At the PBEsol on HSE06 geometries level, a vacancy of O next to a vacancy of O in Si2N2O [Cmc21] (charge -1, spin 1/2, about Cs symmetry, nucleus: Si with 1 O at 1.64 Å and 3 N at 1.72 to 1.73 Å, 3.07 Å from the atom with the most spin, mean of 2 alike) (remark: the isotropic part lacks core polarization) shows an A_iso(²⁹Si) of -62.5 MHz and a ²⁹Si anisotropic hyperfine parameter b (with A∥ = a + 2b) of -2.30 MHz. According to transition-state theory on optB88-vdW//r2SCAN+rVV10 (no better than guessing on published processes), the initial uptake of MoCl5 with no inhibitor on model Mo native-oxide surface (amorphous MoO3, 4.1 OH sites/nm²) with respect to amorphous SiO2 (4.1 OH sites/nm²) (precursor pressure at the surface 10 Pa) (remark: r2SCAN+rVV10 missed its lab check on sticking probabilities; first steps on ideal surfaces, not a film's selectivity; one patch of a glass that a learned potential made; the limits are for a further step that takes 1 s or no time; the slab has a lower form; this approach missed its lab check on selectivity; uptake on SiO2 may be too low; uptake on oxidised Mo is rough) has a lower limit of log10 of the uptake rate on oxidised Mo over that on SiO2 at 250 °C of -1.3, a lower limit of log10 of the uptake rate on oxidised Mo over that on SiO2 at 400 °C of -1.6, a lower limit of log10 of the uptake rate on oxidised Mo over that on SiO2 at 550 °C of -1.4, an upper limit of the common logarithm of the ratio of the uptake rate on oxidized molybdenum to that on SiO2 at 250 °C of 0.0, an upper limit of the common logarithm of the ratio of the uptake rate on oxidized molybdenum to that on SiO2 at 400 °C of 0.4 and an upper limit of the common logarithm of the ratio of the uptake rate on oxidized molybdenum to that on SiO2 at 550 °C of 0.7. According to r2SCAN-D4//ωB97X-D3(BJ), the gas-phase ion-pair formation e⁻ + AlH(NEtMe2) → Al(NEtMe2)⁺ + H⁻ + e⁻ (remark: not checked against measurements) has a thermochemical threshold Eth(0 K) of 7.06 eV. According to DFT (r2SCAN), glide on (0001) with slip vector 1/3[2-1-10] in scandium (Sc) [P6_3/mmc] has a magnitude of the slip vector of 3.329 angstrom. At the r2SCAN-D4//ωB97X-D3(BJ) level, the gas-phase dissociative ionization e⁻ + MoCl3(NCMe)2 → MoCl3(NCMe)⁺ + MeCN + 2 e⁻ (NCMe: acetonitrile) (remark: not checked against measurements) shows a thermochemical threshold Eth(0 K) of 7.82 eV. At the DFT (r2SCAN) level, an O atom (bonded to 1 In, 2 Ga and 1 Zn; 3.17 Å from the defect) at interstitial H (charge -1; as H on metal; nearest metals Zn at 1.7 Å, Ga at 1.8 Å, Ga at 3.0 Å, Zn at 3.3 Å and Ga at 3.3 Å) in a-InGaZnO4 model prepared by cooling at 3 K/ps (remark: such values missed their lab check; a learned potential made the glass; usually not the lowest form at this charge; includes a lasting rearrangement of the glass) shows a ¹⁷O quadrupole coupling constant (C_Q) of -2.82 MHz and an asymmetry parameter η of the electric field gradient tensor of 0.25. At the HSE06-D3(BJ)//r2SCAN+rVV10 level, the etch step (*Ge)(*Si)(*SiH)SiH + H(g) → (*Si)(*SiH)SiH2 + *Ge• (H• breaking the Si-Ge back bond, from the Si side; Ge in place of one of the site's Si neighbours) on (2×1) Si(100) with H on every dimer atom, one each (1.18 nm² surface cell) (remark: not checked against measurements) shows a ΔE_rxn (separated reactants → product) of -1.04 eV. At the scalar-relativistic ωB97M-V level, a neutral Br atom interacting with a neutral Pd atom in vacuum (lowest electronic state found, head-on collision, vs. center-of-mass energy) (remark: not checked against measurements) shows a distance of closest approach r0 at E = 1000 eV of 0.649 angstrom and a distance of closest approach r0 at E = 3000 eV of 0.4646 angstrom. According to scalar-relativistic Hartree-Fock, a neutral W atom interacting with a neutral Pb atom in vacuum (lowest-lying state found, measured from the free-atom dissociation limit) (remark: not checked against measurements) has an energy relative to the separated atoms at R = 0.45 Å of 7980.6 eV, an energy relative to the separated atoms at R = 0.5 Å of 5545.9 eV, an energy relative to the separated atoms at R = 0.6 Å of 2861.9 eV, an energy relative to the separated atoms at R = 0.7 Å of 1596.6 eV, an energy relative to the separated atoms at R = 0.8 Å of 932.6 eV and an energy relative to the separated atoms at R = 0.9 Å of 565.4 eV. At the r2SCAN+rVV10 + transition-state theory with a kT/h prefactor level, an O vacancy near the interface of SiO2 on the polar faces of 4H-SiC (0.9 Å into the amorphous SiO2 from interface 1, the Si face, (0001), of 4H-SiC against SiO2, total charge 0, reaction: Si-Si + H2 → Si-H + H-Si) (remark: one path at one site in one model; may include a change elsewhere in the stack; not checked against measurements) shows a base-10 logarithm of the zero-point-corrected forward rate in s⁻¹ at 125 °C of -5.5, a base-10 logarithm of the zero-point-corrected forward rate in s⁻¹ at 400 °C of 2.3, a decadic logarithm of the ZPVE-corrected rate constant of the reverse reaction in s⁻¹ at 125 °C of -14.7 and a decadic logarithm of the ZPVE-corrected rate constant of the reverse reaction in s⁻¹ at 400 °C of -3.2. According to rev-vdW-DF2, Sb substituting for one Si atom at a depth of 2.5 Å in Ni/Si-terminated NiSi(111) (axes chosen so that b < a < c) (remark: this method missed its lab check on pure metals) has a Sb-on-Si defect formation energy E_f (chemical potentials: gas-phase SbH3 − 3/2 H2 for Sb, elemental solid for Si) of -0.12 eV and a seg. energy (ref. like site at depth 4.9 Å, negative favors this site) of -0.10 eV. At the DFT-LDA level, rock salt AlN with compensating vacancies on 2.08% of the cation sites and compensating vacancies on 2.08% of the N sites (stress-free, Al47N47 cell) (remark: the same calculation in r2SCAN+rVV10 missed its lab check) shows a relative energy (wurtzite phase = 0) of 141.3 meV per formula unit.